Task: estimate the r2SCAN result for BaIrGe (P4/nmm, tetragonal).
Answer: calculated band gap E_g 0.00 eV

Q: What does B3LYP give for BeOsSn (I4mm, tetragonal)?
A: The calculated band gap E_g is 0.82 eV.

Q: What does HSE06 give for NaLiSe (R-3m)?
A: The calculated band gap E_g is 3.53 eV.

Task: estimate the HSE06 result for NaLi2VO4 (I-42m, tetragonal).
Answer: calculated band gap E_g 5.43 eV